{"compound": "alpha-GeTe", "space_group": "R3m", "method": "r2SCAN+rVV10", "upper limit on the depth of the polar energy well [meV per atom]": 25.3, "energy difference ΔE (non-polar reference minus polar structure) [meV per atom]": 25.3}
{"compound": "C2H14Mn2N2O10P2", "space_group": "P1", "method": "r2SCAN+U+rVV10", "upper limit on the depth of the polar energy well [meV per atom]": 18.9, "energy difference ΔE (non-polar reference minus polar structure) [meV per atom]": 18.9}
{"compound": "Ag2BiO3", "space_group": "Pnn2", "method": "r²SCAN", "upper limit on the depth of the polar energy well [meV per atom]": 12.7, "energy difference ΔE (non-polar reference minus polar structure) [meV per atom]": 12.7}
{"compound": "CaAlSiH", "space_group": "P3m1", "method": "r²SCAN", "upper limit on the depth of the polar energy well [meV per atom]": 46.5, "energy difference ΔE (non-polar reference minus polar structure) [meV per atom]": 46.5}
{"compound": "rubidium trisulfide", "space_group": "Cmc2_1", "method": "r2SCAN+rVV10", "upper limit on the depth of the polar energy well [meV per atom]": 102, "energy difference ΔE (non-polar reference minus polar structure) [meV per atom]": 268}
{"compound": "BaCaMgSb2", "space_group": "Cmc2_1", "method": "r2SCAN+rVV10", "upper limit on the depth of the polar energy well [meV per atom]": 39.4, "energy difference ΔE (non-polar reference minus polar structure) [meV per atom]": 39.4}
{"compound": "Sn5TeSe4", "space_group": "I4", "method": "r2SCAN+rVV10", "upper limit on the depth of the polar energy well [meV per atom]": 4.5, "energy difference ΔE (non-polar reference minus polar structure) [meV per atom]": 4.5}
{"compound": "Ge5Te4S", "space_group": "Imm2", "method": "r2SCAN+rVV10", "upper limit on the depth of the polar energy well [meV per atom]": 31.1, "energy difference ΔE (non-polar reference minus polar structure) [meV per atom]": 31.1}
{"compound": "CaSn3S4", "space_group": "Pm", "method": "r2SCAN+rVV10", "upper limit on the depth of the polar energy well [meV per atom]": 22.9, "energy difference ΔE (non-polar reference minus polar structure) [meV per atom]": 22.9}
{"compound": "Sn2Se3", "space_group": "Cc", "method": "r2SCAN+rVV10", "upper limit on the depth of the polar energy well [meV per atom]": -50.8, "energy difference ΔE (non-polar reference minus polar structure) [meV per atom]": -50.8}
{"compound": "Sr4Pd4O11", "space_group": "Pm", "method": "r²SCAN", "upper limit on the depth of the polar energy well [meV per atom]": 27.4, "energy difference ΔE (non-polar reference minus polar structure) [meV per atom]": 27.4}